Crystal	Symmetry	Functional	Result
TaWS2Se2	P3m1	rSCAN	average DOS within approximately ±0.2 eV of the Fermi level 0.407 states/eV per atom
Ga2MnMo	P2_1/m	PBE	magnetic moment per atom 0.6 μ_B/atom